Calculated properties

freestanding Hf0.5Zr0.5O2 membrane with (011) faces and 8 cation layers, derived from the monoclinic P21/c polymorph, alternately stacked Hf and Zr planes, 2 F replacing one O at a coverage of 3 substitution(s) per 38 Å² cell on each face
functional: r2SCAN+rVV10
remark: not checked against measurements
average Bader charge per cation in cation layer 1 from the higher-E_vac surface: 2.74 e
average Bader charge per cation in cation layer 2 from the higher-E_vac surface: 2.69 e
average Bader charge per cation in cation layer 3 from the higher-E_vac surface: 2.66 e
average Bader charge per cation in cation layer 4 from the higher-E_vac surface: 2.66 e
average Bader charge per cation in cation layer 5 from the higher-E_vac surface: 2.66 e
average Bader charge per cation in cation layer 6 from the higher-E_vac surface: 2.66 e